- amorphous SiO$_2$ surface with an OH density of 4.1 nm⁻², reaction O-H* + MoO2Cl2 → O-MoO2Cl* + HCl at a full inhibitor layer of (dimethylamino)dimethyl(3,3,3-trifluoropropyl)silane (bound by SiMe2(C2H4CF3)(NMe2) + H* → SiC5H10F3* + C2H7N; 2.1 per nm²), less one molecule per cell,, supercell area 1.45 nm², p$_{gas}$ = 10 Pa: transition-state theory on rev-vdW-DF2//r2SCAN+rVV10 (remark: not checked against measurements; one patch of a glass that a learned potential made; the slab has a lower form; with estimated vibrations) Arrhenius activation energy for reaction from the adsorbed state (400 °C) 0.85 eV, lg(k/s⁻¹) for the reaction starting from the adsorbed state, 400 °C 6.9, log10 of the reverse rate constant in s⁻¹ at 400 °C 11.3, log10 of the reaction probability per impingement at T = 400 °C -7.3
- amorphous HfO$_2$ surface with an OH density of 6.7 nm⁻², reaction [C6H6N]* + Hf(OiPr)4 → OiPr* + [C6H6N]Hf(OiPr)3 (Hf(OiPr)4 = tetraisopropoxohafnium) at a full inhibitor layer of aniline (bound by aniline + OH* → C6H6N* + H2O; 4.2 per nm²), less one molecule per cell,, supercell area 1.19 nm², p$_{gas}$ = 10 Pa: transition-state theory on r2SCAN+rVV10 (remark: not checked against measurements; crowded by its periodic images; from a constrained structure, not a true saddle; one patch of a glass that a learned potential made; with estimated vibrations) Arrhenius activation energy for reaction from the adsorbed state (250 °C) 0.55 eV, log10(A / s⁻¹) for the reaction from the adsorbed state at 250 °C 9.1, lg(k/s⁻¹) for the reaction starting from the adsorbed state, 250 °C 3.8